Formula  Case  Functional  Remark  Effective co-ordination number of lithium  Greatest distance of any Li atom from its ideal site [Å]  Average bond length dav of Ga [Å]  min. Ga bond length [Å]  Effective co-ordination number of gallium  Greatest distance of any Ga atom from its ideal site [Å]
rock-salt MgO with 2 Ga for Mg and 2 Li for Mg in 16 formula units  lowest arrangement found, stress-free, space group P4/mmm  r2SCAN+rVV10  not checked against measurements  5.9  0.00  2.006  1.979  5.9  0.00